First-principles data

[optB88-vdW//rev-vdW-DF2] HCOOH* on Ru(0001) at an EtCp precoverage of 1.9 nm⁻², 1.59 nm² cell (remark: the same calculation in rev-vdW-DF2 missed its lab check on clean surfaces; the clean surface's cell may differ in width): change in adsorption energy from the clean surface (positive if weaker) = 0.02 eV
[r2SCAN+rVV10] polar orthorhombic (Pca21) ZrO2 with La on 6.25% of the cation sites and compensating vacancies on 1.56% of the O sites, (001) film at -1% biaxial strain, one quasi-random Zr30La2O63 cell: volume per cation site = 34.11 Å³, mean polar displacement of the anions from their fluorite sites = 0.285 Å, mean in-plane stress (positive if tensile) = -4.2 GPa
[B3LYP-D4/C-PCM] third transition state in the aqueous cleavage of the Si-O bond of Si(OSiH3)(OH)2-OSiH3 (a cluster model of SiO2) by water (helped by acetic acid), 3 further explicit waters, etchant at 1 mol/L, associative path; at this point: H transfer: Si-O distance (bond to the leaving group) = 1.852 Å, magnitude of the imaginary frequency = 542 cm-1
[PBE0-D3(BJ)//ωB97X-D3(BJ)] gas-phase dissociative ionization e⁻ + Ge(OH)(hfac) → Ge(OH)⁺ + hfac + 2 e⁻, hfac: hexafluoroacetylacetonato (remark: not checked against measurements): thermochemical threshold energy at 0 K = 11.08 eV
[HSE06 (relaxed in HSE06)] nitrogen substituting for oxygen in amorphous indium gallium oxide with In:Ga = 2:1, at an O site originally bonded to Ga at 1.85 Å, In at 2.17 Å, In at 2.18 Å, Ga at 2.23 Å (remark: a learned potential made the glass; not checked against measurements, and a related check on crystals missed; one site in one model): transition level below conduction band (+1/0) = 0.50 eV, transition level below conduction band (0/-1) = 0.81 eV, transition level above valence band (+1/-1) = 1.71 eV, transition level above valence band (+1/0) = 1.87 eV, transition level above valence band (0/-1) = 1.56 eV
[LAK on r2SCAN geometries] amorphous In-Ga-Zn oxide (In:Ga:Zn = 1:2:1), O atom (bonded to 2 Ga and 1 Zn; 2.96 Å from the defect) at an O vacancy holding two H (charge 0; as two H on metals; the missing O was bonded to 1 Ga and 3 Zn; nearest metals Zn at 1.7 Å, Zn at 1.9 Å, Zn at 1.9 Å, Ga at 2.4 Å and In at 3.5 Å) (remark: such values missed their lab check; a learned potential made the glass; includes a lasting rearrangement of the glass): quadrupole coupling C_Q of ¹⁷O = 5.04 MHz
[rev-vdW-DF2] a bilayer of α-In2Se3-type In2S3 (fourfold side down) on α-In2Se3-type In2S3 (fourfold side up) sliding from AcBbA BaAcB to AcBbA CbBaC stacking, sites lettered from the bottom, anions in capitals (remark: not checked against measurements; a layer's own planes slip at some shifts, so it may keep its form only by symmetry): lattice constant (fixed at the lone layer's) = 3.891 Å
[DD-r2SCAN] 4H-SiC, C-H pair (C_Si–H_i), on the hexagonal site of Si, net spin 0 μB at charge +1 and 1 μB at charge 0, in a metastable form at charge +1 (remark: such values missed their lab check): relaxation energy (charge +1, from the geometry of charge 0) = 0.35 eV, Huang Rhys factor (charge +1, from the geometry of charge 0) = 4.1, effective phonon energy (charge +1, along the +1/0 configuration coordinate) = 80 meV, relaxation energy (charge 0, from the geometry of charge +1) = 0.34 eV, Huang Rhys factor (charge 0, from the geometry of charge +1) = 4.0, effective phonon energy (charge 0, along the +1/0 configuration coordinate) = 78 meV
[scalar-relativistic ωB97M-V] phosphorus–copper neutral-atom pair in isolation, lowest electronic state found, relative to the separate atoms (remark: not checked against measurements): interaction energy (1.1 Å apart) = 35.25 eV, interaction energy (1.2 Å apart) = 21.91 eV, interaction energy (1.3 Å apart) = 13.24 eV, interaction energy (1.4 Å apart) = 7.485 eV, interaction energy (1.5 Å apart) = 3.669 eV, interaction energy (1.6 Å apart) = 1.176 eV
[r2SCAN + Boltzmann transport with a constant mean free path] PdTe2 (P-3m1), r2SCAN structure (remark: this method missed its lab check; without dispersion, so weakly bound layers or chains may lie too far apart): ordinary weak-field Hall coefficient at 295 K (negative if electron-like) (field along a) = -4.39 ×10⁻¹⁰ m³/C, ordinary weak-field Hall coefficient at 295 K (negative if electron-like) (field along c) = -4.77 ×10⁻¹⁰ m³/C, ordinary weak-field Hall coefficient at 295 K (negative if electron-like) (averaged over directions) = -4.51 ×10⁻¹⁰ m³/C
[ωB97M-V//r2SCAN+rVV10] (100)-(2×1) Si0.5Ge0.5 with one F on each dimer atom, etch step (*Si)GeF3 + F2(g) → *SiF + GeF4(g) (F2 breaking the last Ge-Si back bond; once the site has reacted with 2 F2), at a site where one Ge atom starts bonded to F at 1.70, F at 1.74, F at 1.75, Si at 2.38 Å, 1.22 nm² cell (remark: not checked against measurements; one random arrangement of the alloy): adsorption energy before reaction (negative if bound) = -0.08 eV, reaction energy (from the separated reactants to the separated products) = -6.30 eV
[DFT-r2SCAN] amorphous In-Zn oxide (In:Zn = 1:5), O atom (bonded to 1 In and 3 Zn; 3.57 Å from the defect) at an O vacancy holding two H (charge 0; as two H on metals; the missing O was bonded to 1 In and 3 Zn; nearest metals Zn at 2.0 Å, Zn at 2.1 Å, In at 2.4 Å, Zn at 2.6 Å and Zn at 2.6 Å) (remark: such values missed their lab check; a learned potential made the glass): quadrupole coupling C_Q of ¹⁷O = -2.80 MHz, field-gradient asymmetry η = 0.40
[PBEsol ΔSCF on r2SCAN+rVV10 geometries] bare W(110), O atom (bonded to C, and to 2 W of the surface) of intact adsorbed EtCOOH, coverage 0.88 per nm² (remark: not checked against measurements): core-level O 1s binding-energy shift (relative to O bonded to C in gaseous EtCOOH, after adding the adsorbate-free surface's work function) = -1.42 eV
[PBE0-D3(BJ)//ωB97X-D3(BJ)] gas-phase dissociative ionization e⁻ + SnCl3(OEt) → SnCl2(OEt)⁺ + Cl + 2 e⁻ (remark: not checked against measurements): thermochemical threshold energy at 0 K = 11.72 eV
[ωB97M-V/SMD//B3LYP-D4 with 12 explicit outer waters and a learned potential's vibrations] aqueous conversion of [Cd(SO4)(H2O)5] (octahedral, singlet, ligand bound by 1 sulfuryl O) to [Cd(SO4)(H2O)6] (capped trigonal prismatic, singlet, ligand bound by 1 sulfuryl O), balanced by liquid water; ligand, in any protonation state: sulfate (remark: not checked against measurements; unsure by about 10 kJ/mol): standard Gibbs energy change at 25 °C = 3.0 kJ/mol
[RPBE//rev-vdW-DF2] reaction 4 Ir(acac)3(g) + 5 SiHCl3(g) + 23 H2(g) → Ir4Si5(s) + 12 CH3CHCH2(g) + 12 CH2CO(g) + 15 HCl(g) + 12 H2O(g), acac: acetylacetonate (remark: this method missed its lab check, putting depositions too far uphill): electronic reaction energy = 7.84 eV, reaction free energy with each gas at 1 bar (200 °C) = -9.76 eV, reaction free energy with each gas at 1 bar (300 °C) = -13.59 eV, reaction free energy with each gas at 1 bar (400 °C) = -17.32 eV